Simulation summary

SmCuO2 (R-3m), electrons by HSE06 => S (300 K, doping 1e+18 cm⁻³) -545 μV K⁻¹, S (300 K, doping 1e+19 cm⁻³) -348 μV K⁻¹, S (300 K, doping 1e+20 cm⁻³) -163 μV K⁻¹, S (300 K, doping 1e+21 cm⁻³) -45 μV K⁻¹
orthorhombic scandium molybdate (Pbcn), negative charge carriers (e⁻) by r2SCAN+SOC => S (300 K, doping 1e+18 cm⁻³) -612 μV K⁻¹, S (300 K, doping 1e+19 cm⁻³) -414 μV K⁻¹, S (300 K, doping 1e+20 cm⁻³) -218 μV K⁻¹, S (300 K, doping 1e+21 cm⁻³) -58 μV K⁻¹
Cu3Au-type Pt3Ti, negative charge carriers (e⁻) by r2SCAN+SOC (remark: The undoped crystal's own electrons and holes change the coefficient by 10 μV/K or more up to 10²¹ per cm³ at 300 K, up to 10²¹ at 600 K and up to 10²¹ at 900 K, and the second set's often at heavier doping and lower temperature too. Those values hang on the overlap, and on giving electrons and holes the same relaxation time. HSE06 gives these bands no gap) => S (300 K, doping 1e+18 cm⁻³) -13 μV K⁻¹, S (300 K, doping 1e+19 cm⁻³) -13 μV K⁻¹, S (300 K, doping 1e+20 cm⁻³) -14 μV K⁻¹, S (300 K, doping 1e+21 cm⁻³) -20 μV K⁻¹
cubic RhNbGe (F-43m), free holes by r2SCAN+SOC (remark: The undoped crystal's own electrons and holes change the coefficient by 10 μV/K or more up to 10¹⁹ per cm³ at 900 K, and the second set's often at heavier doping and lower temperature too. Those values hang on the gap, and on giving electrons and holes the same relaxation time. HSE06 gives these bands a gap of 1.33 eV) => S (300 K, doping 1e+18 cm⁻³) 565 μV K⁻¹, S (300 K, doping 1e+19 cm⁻³) 369 μV K⁻¹, S (300 K, doping 1e+20 cm⁻³) 194 μV K⁻¹, S (300 K, doping 1e+21 cm⁻³) 99 μV K⁻¹